DFT results

Sc5AgSe6S2 in R3m was studied in N12, where its energy of formation equals -1.39 eV/atom.

Within rVV10, Ti2Pt3Se10 in C2/m is found to have a density of states within about 0.4 eV of the Fermi level of 0.371 states/eV per atom.